DFT results

| Compound | Symmetry | System | Functional | Electric field gradient Vzz at the Gd site [10²¹ V/m²] | ηQ(Gd) | Quadrupole coupling of ¹⁵⁵Gd [MHz] | Quadrupole resonance frequency of ¹⁵⁵Gd [MHz] |
|---|---|---|---|---|---|---|---|
| GdCe2Rb5S8 | C2/m, No. 12 | element: Gd | r²SCAN+rVV10 | 8.33 | 0.18 | 256.0 | 128.7 |